DFT results

Co2NiRuSi8 (P4/mmm) was studied in RPBE (remark: doubtful: it includes the strain energy of another functional's geometry), where its energy of mixing from Ni3RuSi8 and Co3RuSi8 in the Pm-3m structure equals -6.477 meV/atom.